First-principles data

Task: estimate the LAK on r2SCAN geometries result for an In atom (bonded to 5 O; 3.17 Å from the defect) at an O vacancy (charge 0; the missing O was bonded to 2 In and 1 Ga; nearest metals Ga at 1.5 Å, In at 1.9 Å, In at 2.4 Å, In at 3.2 Å and Ga at 3.3 Å) in amorphous In-Ga oxide (In:Ga = 2:1) (remark: such values missed their lab check, which had only other elements; a learned potential made the glass).
Answer: indium-115 quadrupolar coupling C_Q 182 MHz

Task: estimate the r2SCAN result for an In atom (bonded to 6 O; 3.44 Å from the defect) at an O vacancy holding one H (charge -1; as H on metal; the missing O was bonded to 3 Ga; nearest metals Ga at 1.7 Å, Ga at 1.7 Å, Ga at 1.7 Å, Ga at 3.5 Å and Ga at 3.7 Å) in amorphous 1:4:1 indium-gallium-zinc oxide (remark: such values missed their lab check, which had only other elements; a learned potential made the glass; metals trap two of the electrons, and in HSE06 such forms are almost never as stable as charge +1).
Answer: indium-115 quadrupolar coupling C_Q 199 MHz and EFG tensor asymmetry 0.62

Q: What does r2SCAN give for an In atom (neighbours O at 2.08, 2.11, 2.14, 2.29, 2.38 and 2.53 Å; nearest metal In at 3.15 Å; 2.24 Å from the defect) at an O vacancy (charge +2; the missing O was bonded to 3 In; nearest metals In at 2.0 Å, In at 2.0 Å, In at 2.2 Å, In at 3.4 Å and In at 3.4 Å) in amorphous In-Zn oxide (In:Zn = 2:1) (remark: such values missed their lab check, which had only other elements; a learned potential made the glass)?
A: The indium-115 quadrupolar coupling C_Q is 213 MHz and the EFG tensor asymmetry is 0.57.

Q: What does HSE06 on r2SCAN geometries give for an In atom (with a share of the trapped electrons; neighbours O at 2.16, 2.19, 2.24, 2.28 and 2.30 Å; nearest metal In at 3.06 Å; 2.09 Å from the defect) at an O vacancy with one H 2.8 Å away (charge -1; as H on metal; the missing O was bonded to 4 In; the metals nearest to the vacant site are In at 1.8 Å, In at 2.1 Å, In at 2.1 Å, In at 2.6 Å and In at 3.7 Å) in amorphous In2O3 (remark: such values missed their lab check, which had only other elements; a learned potential made the glass; it may ionize in a larger cell; metals trap two of the electrons, and in HSE06 such forms are almost never as stable as charge +1)?
A: The indium-115 quadrupolar coupling C_Q is 151 MHz and the EFG tensor asymmetry is 0.58.

Q: What does HSE06 on r2SCAN geometries give for an In atom (bonded to 6 O; 3.87 Å from the defect) at an O vacancy with one H 2.3 Å away (charge -1; as H on metal; the missing O was bonded to 2 In and 1 Ga; the metals nearest to the vacant site are Ga at 1.4 Å, In at 1.8 Å, In at 2.2 Å, Ga at 3.3 Å and Zn at 3.5 Å) in amorphous InGaZnO4 quenched at 3 K/ps (remark: such values missed their lab check, which had only other elements; a learned potential made the glass; metals trap two of the electrons, and in HSE06 such forms are almost never as stable as charge +1)?
A: The indium-115 quadrupolar coupling C_Q is 129 MHz.

Q: What does LAK on r2SCAN geometries give for an In atom (bonded to 6 O at 2.12 to 2.30 Å) in amorphous 2:3:1 indium-gallium-zinc oxide (quenched structure 6, no defects) (remark: such values missed their lab check, which had only other elements; a learned potential made the glass)?
A: The indium-115 quadrupolar coupling C_Q is 156 MHz.

Task: estimate the LAK on r2SCAN geometries result for an In atom (bonded to 6 O; 3.77 Å from the defect) at an O vacancy holding one H (charge +1; as H on metal; the missing O was bonded to 1 In and 2 Ga; nearest metals Ga at 1.9 Å, Ga at 2.1 Å, In at 2.2 Å, Ga at 3.6 Å and Ga at 3.6 Å) in amorphous indium gallium oxide with an atomic In:Ga ratio of 1:5 (remark: such values missed their lab check, which had only other elements; a learned potential made the glass).
Answer: indium-115 quadrupolar coupling C_Q 334 MHz

Task: estimate the r2SCAN result for an In atom (bonded to 6 O; 3.60 Å from the defect) at interstitial H (charge -1; as a hydroxyl; nearest metals Ga at 2.5 Å, In at 2.7 Å, Ga at 2.7 Å, In at 2.9 Å and Ga at 3.1 Å) in amorphous 3:1:1 indium-gallium-zinc oxide (remark: such values missed their lab check, which had only other elements; a learned potential made the glass; it may ionize in a larger cell; metals trap two of the electrons, and in HSE06 such forms are almost never as stable as charge +1; includes a lasting rearrangement of the glass).
Answer: indium-115 quadrupolar coupling C_Q -191 MHz and EFG tensor asymmetry 0.71